Calculated properties

- amorphous InGaZnO4 (cooled at 3 K/ps), O atom (bonded to 1 Ga and 2 Zn; 3.08 Å from the defect) at an O vacancy (charge 0; the missing O was bonded to 1 In, 1 Ga and 2 Zn; nearest metals Ga at 1.5 Å, Zn at 1.5 Å, In at 2.2 Å, Zn at 2.5 Å and Zn at 3.6 Å): LAK on r2SCAN geometries (remark: such values missed their lab check; a learned potential made the glass) quadrupole coupling C_Q of ¹⁷O 3.84 MHz